Calculated properties

Compound & Symmetry & Case & Functional & Lowest Γ-point phonon frequency excluding acoustic modes (imaginary reported as negative) [cm-1] \\
\hline
CO$_2$-III & - & under biaxial strain of +2.25% in the (010) plane & HSE06+D3 & 44.63 \\
Ti$_3$MoPb$_2$ & Cmmm & - & SevenNet-l3i5 (machine-learned potential) & 70.02 \\
C$_8$H$_{10}$N$_2$O$_3$ & Cc & under 2 GPa & r2SCAN+D3(BJ) & 65.86 \\
ordered Hg$_{0.75}$Zn$_{0.25}$S$_{0.5}$Se$_{0.5}$ & P3m1 & - & PBEsol & 19.28 \\
Zr$_7$W$_6$O$_{30}$ & P3 & at the lattice parameters of Ti$_7$W$_6$O$_{30}$ & MACE-MPA-0 (machine-learned potential) & 38.94 \\
rock-salt TaC & Fm-3m & +0.8% biaxial strain in the (001) plane & PBEsol & 534.7 \\
In5As2Sb3 & Imm2 & - & PET-OMAD-S (machine-learned potential) & 38.62 \\
Fe$_9$Al$_3$O$_2$ & P$\bar{3}$m1 & - & PET-OMat-S (machine-learned potential) & 56.43 \\